Calculated properties

1. Nb<sub>5</sub>GaSn<sub>2</sub> [C2/c, No. 15]: DFT (r2SCAN) lattice parameter a 11.85 Å, unit cell dimension b 10.68 Å, unit-cell parameter c 5.153 Å, D<sub>calc</sub> 8.729 g/cm³, ⟨d<sub>NN</sub>⟩ 2.730 Å, β (conventional cell) 115.8 °
2. Ca<sub>2</sub>Pd<sub>3</sub>NiAs<sub>4</sub> [P-4m2, No. 115], neutral Ni self-interstitial, supercell size: 30 atoms, reference: pure elements: PET-OMat-S (machine-learned potential) E<sub>f</sub> 1.0 eV
3. Ca<sub>4</sub>N<sub>2</sub>ClI [R-3m, No. 166]: DFT (r2SCAN) formation energy per atom -1.6 eV atom⁻¹
4. Cs<sub>5</sub>KBi<sub>2</sub> [P-6m2, No. 187]: DFT (r2SCAN) lattice parameter a 6.574 Å, unit-cell parameter c 12.05 Å
5. InGaAl2O6 [R-3], Cd atom occupying an In lattice site, 1 in 4: DFT (LDA) total magnetic moment per cell 0.999 μB, highest spin moment of any atom 0.106 μB
6. Fe<sub>2</sub>PtAu(110) slab [P4/mmm, No. 123], d<sub>slab</sub> = 7.6 Å: DFT-PBEsol surface energy γ 2.0 J/m2
7. Ca<sub>3</sub>Mg<sub>2</sub>Ag(110) slab [P4/mmm, No. 123], d<sub>slab</sub> = 10.5 Å: DFT (r2SCAN) N(E) within ~0.2 eV of E<sub>F</sub> 0.834 states/eV per atom
8. CuF<sub>3</sub> [R-3c, No. 167], Cd dopant on a Cu site, site fraction 1/8: LAK (remark: doubtful: it includes the strain energy of another functional's geometry) substitution energy E<sub>sub</sub> -1.0 eV
9. Mo<sub>8</sub>P<sub>5</sub> [Pm, No. 6], As dopant on a P site (site 3 of 5), site fraction 1/10: DFT-PBEsol N(E) within ~0.4 eV of E<sub>F</sub> 0.578 states/eV per atom
10. Ce<sub>2</sub>Si<sub>7</sub>(110) slab [Cmmm, No. 65], d<sub>slab</sub> = 17.1 Å: DFT (r2SCAN) E<sub>vac</sub> − E<sub>F</sub> 4.3 eV
11. WRh<sub>2</sub>Co [Ama2, No. 40], neutral W-on-Co antisite defect, 32-site supercell: hybrid DFT (HSE06) (remark: doubtful) total magnetic moment per cell 10.78 μB
12. FePt<sub>3</sub>Ni<sub>2</sub> [P-1, No. 2]: DFT-PBEsol formation energy per atom -0.1 eV atom⁻¹
13. LiYB<sub>4</sub>H<sub>16</sub> [P-42m, No. 111], neutral H self-interstitial, 44-site supercell: r²SCAN+D3(BJ) maximum host-atom displacement 0.115 Å
14. Au<sub>8</sub>CuSn<sub>2</sub> [Immm, No. 71], neutral C in an interstitial position, 33-site supercell: MS-B86bl N(E) within ~0.4 eV of E<sub>F</sub> 0.305 states/eV per atom
15. TiAuAl, (11-20)-oriented film, ~9 Å thick: hybrid DFT (HSE06) E<sub>vac</sub> − E<sub>F</sub> 4.7 eV
16. YScGa(100) slab [P4/nmm, No. 129], d<sub>slab</sub> = 12.7 Å: DFT-PBEsol N(E) within ~0.2 eV of E<sub>F</sub> 1.490 states/eV per atom
17. Pd<sub>3</sub>Au<sub>3</sub>In<sub>2</sub> [Pmmm, No. 47]: vdW-DF3-opt1 N(E) within ~0.4 eV of E<sub>F</sub> 0.330 states/eV per atom
18. AgCuFe2O4 [P-6m2]: DFT (r2SCAN) highest spin moment of any atom 4.053 μB
19. BaAuSbTe<sub>3</sub> [P2<sub>1</sub>/m, No. 11]: r²SCAN+SOC (remark: doubtful: it includes the strain energy of another functional's geometry) formation energy per atom -0.7 eV atom⁻¹
20. ScInGa<sub>2</sub>O<sub>6</sub> [Imm2, No. 44]: DFT (r2SCAN) ΔE<sub>mix</sub> vs. P63/mmc InGaO<sub>3</sub> and P63/mmc ScGaO<sub>3</sub> 15.32 meV/atom
21. Cd<sub>3</sub>HgZn<sub>2</sub>Te<sub>6</sub> [Pm, No. 6], neutral vacancy on the Te sublattice (next to 2 Cd, 1 Hg and 1 Zn), 24-site supercell: DFT (r2SCAN) average displacement of first-nearest-neighbor atoms away from the defect site -0.242 Å, maximum host-atom displacement 2.030 Å
22. MgLaAg [P-62m, No. 189]: DFT (r2SCAN) N(E) within ~0.4 eV of E<sub>F</sub> 0.917 states/eV per atom
23. Sn<sub>3</sub>Ge<sub>3</sub>Se<sub>3</sub>STe<sub>2</sub> [Cm, No. 8]: DFT-PBEsol V/N 25 Å^3/atom
24. TiTa<sub>2</sub>Mo<sub>6</sub> [P-31m, No. 162]: BEEF-vdW (remark: doubtful: it includes the strain energy of another functional's geometry) formation energy per atom -0.1 eV atom⁻¹